Within r2SCAN+rVV10//rev-vdW-DF2, the reaction Ru(EtCp)* + H* → Ru* + EtCpH* on Al/Ru-terminated RuAl(110) (EtCpH: 1-ethylcyclopentadiene) (remark: this method puts whole depositions too far uphill; the slab's lower magnetic state isn't used) is found to have a surface reaction energy ΔE, each adsorbate in its own cell of 1.57 eV.
Within r2SCAN+rVV10//rev-vdW-DF2, the reaction NH2NH* → NH2* + NH* on Rh(100) (remark: not checked against measurements) is found to have a surface reaction energy ΔE, each adsorbate in its own cell of -1.77 eV.